{"compound": "InCrTe2", "space_group": "R-3m", "method": "r2SCAN+rVV10", "formation energy [eV per atom]": -0.4}
{"compound": "HfNi5B2", "space_group": "No. 71", "method": "r2SCAN meta-GGA", "quadrupole coupling size (B) [MHz]": 0.532, "highest NQR line (B) [MHz]": 0.272}
{"compound": "Mg2MnAsO6", "space_group": "P1", "method": "r2SCAN+U", "hole mass (at 10° from the normal to the ac plane) [m_e]": 4.7, "hole mass (at 10° from [101]) [m_e]": 34, "hole mass (at 16° from [10−1]) [m_e]": 44}
{"compound": "Ti2TeSe3", "space_group": "C2/m", "method": "r2SCAN+rVV10", "elastic constant (C44) [GPa]": 38.9, "elastic constant (C55) [GPa]": 23.6, "elastic constant (C66) [GPa]": 15.3, "elastic constant (C15) [GPa]": -7.3, "elastic constant (C25) [GPa]": -2.8, "elastic constant (C35) [GPa]": -22.7}